Calculated properties

[DFT-PBEsol] monoclinic Ag₂BiSbS₄ [C2/m]: volumetric mass density = 6.744 g cm⁻³, mean nearest-neighbor separation = 2.723 Å, unit cell dimension a = 12.49 Å, unit cell dimension b = 3.954 Å, c lattice constant = 6.846 Å, conventional unit-cell parameter β = 100.6 degrees
[DFT-PBEsol] cubic perovskite RbZnF3 [Pm-3m], +1% biaxial strain in the (110) plane: volumetric mass density = 4.936 g cm⁻³, mean nearest-neighbor separation = 2.222 Å, shortest F–X distance (X in the first shell) = 2.054 Å, longest center-to-vertex distance in the F coordination polyhedron = 2.073 Å, strain perpendicular to the (110) plane = -0.844 %
[PBE+D3(BJ)] monoclinic Sc₂Sb₂SeTe₅ [Cm]: volumetric mass density = 5.892 g cm⁻³, mean nearest-neighbor separation = 2.853 Å, unit cell dimension a = 20.15 Å, unit cell dimension b = 4.112 Å, c lattice constant = 7.194 Å, conventional unit-cell parameter β = 96.46 degrees
[DFT-PBE] hexagonal scandium monoantimonide [P6₃/mmc]: volumetric mass density = 4.363 g cm⁻³, mean nearest-neighbor separation = 2.901 Å, unit cell dimension a = 5.024 Å, c lattice constant = 5.805 Å, Sc-site bond length averaged over the 4 nearest neighbours = 2.901 Å
[DFT-PBE] orthorhombic CrMoO₆ [Cmmm]: volumetric mass density = 3.596 g cm⁻³, mean nearest-neighbor separation = 1.823 Å, unit cell dimension a = 7.249 Å, unit cell dimension b = 12.57 Å, c lattice constant = 7.419 Å, Cr-site bond length averaged over the 6 nearest neighbours = 1.823 Å
[DFT-PBE] hexagonal Cs₂Cd₃As₂Se [P6/mmm]: volumetric mass density = 2.787 g cm⁻³, mean nearest-neighbor separation = 3.141 Å, unit cell dimension a = 8.640 Å, c lattice constant = 7.665 Å, As-site bond length averaged over the 3 nearest neighbours = 2.494 Å
[PBE+D3(BJ)] trigonal HfMo₂ReS₈ [P3m1]: volumetric mass density = 6.178 g cm⁻³, mean nearest-neighbor separation = 2.433 Å, unit cell dimension a = 3.256 Å, c lattice constant = 23.80 Å, Hf-site bond length averaged over the 6 nearest neighbours = 2.496 Å
[DFT-PBE] rhombohedral GaAlP₂ [R3m], R3m-type order, 38% pairs of dissimilar atoms: volumetric mass density = 3.158 g cm⁻³, mean nearest-neighbor separation = 2.382 Å, unit cell dimension a = 3.894 Å, c lattice constant = 76.26 Å
[DFT-PBEsol] tetragonal YPt₂Si₂ [P4/nmm]: volumetric mass density = 10.53 g cm⁻³, mean nearest-neighbor separation = 2.552 Å, unit cell dimension a = 4.151 Å, c lattice constant = 9.802 Å, Y-site bond length averaged over the 18 nearest neighbours = 3.247 Å
[DFT-PBEsol] tetragonal CuCo₃ [P4/mmm]: volumetric mass density = 9.396 g cm⁻³, mean nearest-neighbor separation = 2.436 Å, unit cell dimension a = 2.455 Å, c lattice constant = 7.049 Å, Co-site bond length averaged over the 12 nearest neighbours = 2.458 Å
[DFT-PBEsol] rhombohedral Zn₂GaSc₃O₈ [R-3m]: volumetric mass density = 4.795 g cm⁻³, mean nearest-neighbor separation = 2.018 Å, unit cell dimension a = 6.145 Å, c lattice constant = 14.72 Å, Sc-site bond length averaged over the 6 nearest neighbours = 2.096 Å
[rev-vdW-DF2] tetragonal tungsten(VI) sulfide [I4/mcm], pressurized to 3 GPa: volumetric mass density = 5.604 g cm⁻³, mean nearest-neighbor separation = 2.255 Å, d_min(W–any atom) = 2.309 Å
[DFT-PBE] trigonal Cd₂MgS₂Se [P3m1]: volumetric mass density = 4.140 g cm⁻³, mean nearest-neighbor separation = 2.537 Å, unit cell dimension a = 4.200 Å, c lattice constant = 10.30 Å, Mg-site bond length averaged over the 4 nearest neighbours = 2.506 Å
[DFT-PBEsol] monoclinic Pb₂Zn₂STe₃ [Pm]: volumetric mass density = 6.852 g cm⁻³, mean nearest-neighbor separation = 2.637 Å, unit cell dimension a = 7.295 Å, unit cell dimension b = 4.222 Å, c lattice constant = 7.554 Å, conventional unit-cell parameter β = 90.45 degrees
[DFT-PBEsol] tetragonal TaSiGe₂ [P-4m2]: volumetric mass density = 6.404 g cm⁻³, mean nearest-neighbor separation = 2.438 Å, unit cell dimension a = 3.886 Å, c lattice constant = 6.085 Å, Ta-site bond length averaged over the 4 nearest neighbours = 2.530 Å
[rVV10] rhombohedral GeSc₂Te₄ [R-3m]: volumetric mass density = 5.302 g cm⁻³, mean nearest-neighbor separation = 2.933 Å, unit cell dimension a = 4.209 Å, c lattice constant = 41.21 Å, Sc-site bond length averaged over the 6 nearest neighbours = 2.981 Å
[DFT-PBE] rhombohedral InGa₃Sb₄ [R3m]: volumetric mass density = 5.317 g cm⁻³, mean nearest-neighbor separation = 2.711 Å, unit cell dimension a = 4.475 Å, c lattice constant = 43.81 Å, Sb-site bond length averaged over the 4 nearest neighbours = 2.741 Å
[DFT-PBE] CuInO2 [R3m]: volumetric mass density = 6.104 g cm⁻³, mean nearest-neighbor separation = 2.080 Å, unit cell dimension a = 3.481 Å, c lattice constant = 16.36 Å, In-site bond length averaged over the 4 nearest neighbours = 2.137 Å
[DFT-PBE] monoclinic Na₂Ga₂S₃Se [Pm]: volumetric mass density = 3.290 g cm⁻³, mean nearest-neighbor separation = 2.507 Å, unit cell dimension a = 4.297 Å, unit cell dimension b = 3.842 Å, c lattice constant = 11.23 Å, conventional unit-cell parameter β = 100.9 degrees
[rVV10] GeSe [P63mc]: volumetric mass density = 4.229 g cm⁻³, mean nearest-neighbor separation = 2.628 Å, unit cell dimension a = 4.803 Å, c lattice constant = 5.961 Å, d_min(Ge–any atom) = 2.628 Å; vs measured: GeSe (orthorhombic, Pnma): density 5.52 g/cm³
[PBE+D3(BJ)] trigonal HfMoSe₃Te [P3m1]: volumetric mass density = 7.835 g cm⁻³, mean nearest-neighbor separation = 2.635 Å, unit cell dimension a = 3.444 Å, c lattice constant = 13.18 Å, Hf-site bond length averaged over the 6 nearest neighbours = 2.755 Å
[DFT-PBE] cubic ScZn₃Ag₄ [Im-3m]: volumetric mass density = 8.061 g cm⁻³, mean nearest-neighbor separation = 2.823 Å, unit cell dimension a = 6.519 Å, Zn-site bond length averaged over the 8 nearest neighbours = 2.823 Å
[DFT-r2SCAN] trigonal In₂AlP₃ [P3m1]: volumetric mass density = 4.048 g cm⁻³, mean nearest-neighbor separation = 2.455 Å, unit cell dimension a = 4.071 Å, c lattice constant = 9.991 Å, P-site bond length averaged over the 4 nearest neighbours = 2.496 Å
[DFT-r2SCAN] Zn2SiGeSb4 [Pc]: volumetric mass density = 5.321 g cm⁻³, mean nearest-neighbor separation = 2.607 Å, unit cell dimension a = 7.064 Å, unit cell dimension b = 7.393 Å, c lattice constant = 11.12 Å, conventional unit-cell parameter β = 129.4 degrees